DFT results

- splitting of surface-bound (CH3)3CNH2 into surface-bound CH3C(CH2)(CH3)NH2 and H on the rhodium (111) surface already carrying 1.9 cyclopentadienyl ligands per square nanometer, in-plane cell area 1.57 nm²: r2SCAN+rVV10//rev-vdW-DF2 (remark: the same calculation in rev-vdW-DF2 missed its lab check on clean surfaces' barriers; any barrier to entering the layer is left out; the slab's lower magnetic state isn't used) E_TS − E(gas-phase reactant) -0.70 eV
- the reaction Ir(CH2CHCH2)(CO)3* → Ir(CO)3* + CH2CHCH2* on Ir(211) precovered with 2.2 CH2CHCH2 per nm², 1.82 nm² cell: optB88-vdW//rev-vdW-DF2 (remark: the same calculation in rev-vdW-DF2 missed its lab check on clean surfaces' barriers; only an estimate, as no saddle converged) E_TS − E(gas-phase reactant) -2.91 eV, ΔE_a,app (covered − clean), with gas-phase reference states 0.70 eV